Calculated properties

With r²SCAN, we obtain for CoB (space group P6₃/mmc, hexagonal) a magnetic moment of 0.00 Bohr magnetons per atom.

Calculations on AFI-type BPO4 at 420 K and 7 bar (10% CF4 in N2, emptied to 0.02 bar) with VASP (PBE-D3) yield a swing capacity of 0.138 mmol/g and a proportion of the adsorbed gas released of 94.0 %.

With r²SCAN+rVV10, we obtain for MgHg₂CdS₄ (space group P4̄m2, tetragonal) a magnetic moment of 0.00 Bohr magnetons per atom.

Calculations on the AlB2-type ThAl₂ (101̄2) surface with GGA-PBE yield a vacuum work function of 3.54 eV.